First-principles data

[PBEsol] ZrNi2Cu3 (P6/mmm): elastic constant C33 = 303.5 GPa, elastic constant C44 = 63.08 GPa, Drude plasma energy (mean over directions) = 4.166 eV, Drude plasma energy (in the basal plane) = 3.351 eV, Drude plasma energy (along c) = 5.442 eV, resistivity times mean free path, ρλ (mean over directions) = 12.51 10⁻¹⁶ Ω m²
[PBEsol] ZrNi2Al (P63/mmc): elastic constant C33 = 253.1 GPa, elastic constant C44 = 63.11 GPa, Poisson's ratio (Hill average) = 0.318, longitudinal speed of sound in a polycrystal = 6.068 km/s, transverse speed of sound in a polycrystal = 3.136 km/s, elastic Debye temperature = 431.1 K [experiment: ZrNi2Al (Heusler, Fm-3m): Debye temperature = 276 K]
[PBEsol] Ta2ZrCN2 (P3m1): elastic constant C33 = 471.1 GPa, elastic constant C44 = 227.7 GPa, Poisson's ratio (Hill average) = 0.271, longitudinal speed of sound in a polycrystal = 6.627 km/s, transverse speed of sound in a polycrystal = 3.716 km/s, elastic Debye temperature = 552.0 K
[rev-vdW-DF2] YGaSe3 (P3m1): elastic constant C33 = 41.83 GPa, elastic constant C44 = 13.91 GPa, Poisson's ratio (Hill average) = 0.266
[PBEsol] CdGeTeO6 (P312): elastic constant C33 = 145.4 GPa, elastic constant C44 = 37.51 GPa, Poisson's ratio (Hill average) = 0.315, longitudinal speed of sound in a polycrystal = 5.692 km/s, transverse speed of sound in a polycrystal = 2.961 km/s, elastic Debye temperature = 431.0 K
[PBEsol] K5AuBi2 (R-3m): elastic constant C33 = 39.67 GPa, elastic constant C44 = 1.74 GPa, Poisson's ratio (Hill average) = 0.348
[PBE0] Ba4N2HCl (R-3m): elastic constant C33 = 65.16 GPa, elastic constant C44 = 19.39 GPa, Poisson's ratio (Hill average) = 0.279, longitudinal speed of sound in a polycrystal = 3.644 km/s, transverse speed of sound in a polycrystal = 2.018 km/s, elastic Debye temperature = 226.5 K
[PBEsol] Rb2LiIrI6 (P-3m1): elastic constant C33 = 16.43 GPa, elastic constant C44 = 0.64 GPa, highest zone-centre vibration of the computed cell = 239.1 cm⁻¹, Poisson's ratio (Hill average) = 0.354
[PBEsol] ZrHfCN (I-4m2): elastic constant C33 = 549.6 GPa, elastic constant C44 = 171.8 GPa, Poisson's ratio (Hill average) = 0.202, longitudinal speed of sound in a polycrystal = 7.133 km/s, transverse speed of sound in a polycrystal = 4.361 km/s, elastic Debye temperature = 625.3 K
[HSEsol] SrMgAu2Si2 (P-3m1): elastic constant C33 = 93.02 GPa, elastic constant C44 = 35.19 GPa, Poisson's ratio (Hill average) = 0.273, longitudinal speed of sound in a polycrystal = 4.264 km/s, transverse speed of sound in a polycrystal = 2.383 km/s, elastic Debye temperature = 292.2 K
[PBEsol] Sc3MoSn2N2 (P3m1): elastic constant C33 = 250.4 GPa, elastic constant C44 = 83.26 GPa, Poisson's ratio (Hill average) = 0.245, longitudinal speed of sound in a polycrystal = 6.070 km/s, transverse speed of sound in a polycrystal = 3.529 km/s, elastic Debye temperature = 464.5 K
[PBEsol] Cd2HgZnTe4 (P-4m2): elastic constant C33 = 56.89 GPa, elastic constant C44 = 21.90 GPa, Poisson's ratio (Hill average) = 0.337, longitudinal speed of sound in a polycrystal = 3.198 km/s, transverse speed of sound in a polycrystal = 1.585 km/s, elastic Debye temperature = 165.6 K
[vdW-DF2] CsBaCO3F (P-6m2): elastic constant C33 = 72.81 GPa, elastic constant C44 = 11.43 GPa, Poisson's ratio (Hill average) = 0.316, longitudinal speed of sound in a polycrystal = 3.906 km/s, transverse speed of sound in a polycrystal = 2.026 km/s, elastic Debye temperature = 245.1 K
[PBEsol] KBa2SbO (P4/mmm): elastic constant C33 = 79.02 GPa, elastic constant C44 = 24.97 GPa, Poisson's ratio (Hill average) = 0.225, longitudinal speed of sound in a polycrystal = 3.929 km/s, transverse speed of sound in a polycrystal = 2.339 km/s, elastic Debye temperature = 248.7 K
[revPBE0] CdB2SiO6 (R-3): elastic constant C33 = 189.5 GPa, elastic constant C44 = 44.02 GPa, Poisson's ratio (Hill average) = 0.292, longitudinal speed of sound in a polycrystal = 7.676 km/s, transverse speed of sound in a polycrystal = 4.160 km/s, elastic Debye temperature = 657.4 K
[PBEsol] Ti4C2PSe (P-6m2): elastic constant C33 = 360.0 GPa, elastic constant C44 = 173.7 GPa, Poisson's ratio (Hill average) = 0.214, longitudinal speed of sound in a polycrystal = 8.284 km/s, transverse speed of sound in a polycrystal = 4.995 km/s, elastic Debye temperature = 706.0 K